Computed values

| Formula | Symmetry | Theory | Result |
|---|---|---|---|
| TlVF2 | R-3m | r²SCAN+U+rVV10 | EFG tensor eigenvalue V_zz for Tl 37.3 ×10²¹ V/m²; EFG asymmetry parameter η at the Tl site 0.09; EFG tensor eigenvalue V_zz for V 1.45 ×10²¹ V/m²; EFG asymmetry parameter η at the V site 0.07; unsigned quadrupole coupling constant (QCC) of V 1.82 MHz; highest V NQR frequency 0.391 MHz |
| SrIrB | Cmce | r²SCAN | Sr 4d contribution to N(E_F) in states per eV per Sr atom 0.17; Ir 5d contribution to N(E_F) in states per eV per Ir atom 0.21; B 2p contribution to N(E_F) in states per eV per B atom 0.28 |
| La3YPd12 | P4/mmm | r²SCAN | absorption cross section per unit volume of a small sphere in water from 400 to 700 nm 8.6 μm²/μm³; absorption cross section per unit volume of a small sphere in water from 700 to 1350 nm 6.5 μm²/μm³ |
| RaSiN2 | Cmce | r²SCAN | closest Si–N contact distance 1.73 Å; closest Ra–N contact distance 2.91 Å |
| AgMgInF6 | P42nm | r²SCAN | number of electrons in occupied 2p states per F atom 5.7; band center ε_2p − E_VBM of occupied F states -4.30 eV |
| HgSn2As2 | R-3m | r²SCAN+rVV10 | N(E_F) including spin-orbit coupling 0.29 per eV per atom |
| CaRuO3 (calcium ruthenium trioxide) | R-3c | r²SCAN | average partial charge on calcium by Bader partitioning 1.61 e; average partial charge on ruthenium by Bader partitioning 1.84 e; average partial charge on oxygen by Bader partitioning -1.15 e |
| C12H24MnN10O10 | P-1 | r²SCAN+rVV10 | calculated energy gap 1.97 eV |
| K3CdBr5 | I4/mcm | r²SCAN+rVV10 | EFG tensor eigenvalue V_zz for Cd -3.49 ×10²¹ V/m²; EFG asymmetry parameter η at the Cd site 0.00 |
| FeScF6 | R-3 | r²SCAN+U shifted to the HSE06 gap | direct absorption onset at α = 1 μm⁻¹ 5.65 eV; calculated onset energy in excess of the band gap E_g 0.05 eV; direct absorption onset at α = 10 μm⁻¹ 6.30 eV; 589 nm absorption coefficient due to k-conserving transitions 0.00 per μm; photovoltaic efficiency limit of a 0.5 μm film from direct optical transitions 0.0 % |
| U3Ru4Al12 | P63/mmc | r²SCAN | U 6d contribution to N(E_F) in states per eV per U atom 0.45; U 5f contribution to N(E_F) in states per eV per U atom 1.26; Ru 4d contribution to N(E_F) in states per eV per Ru atom 0.34; Al 3p contribution to N(E_F) in states per eV per Al atom 0.16 |
| TiRhIrGa | F-43m | r²SCAN | number of electrons in occupied 4s states per Ga atom 1.2; gallium 4s band centre (filled states only, Fermi level at zero) -8.24 eV; number of electrons in occupied 4p states per Ga atom 2.4; gallium 4p band centre (filled states only, Fermi level at zero) -4.64 eV |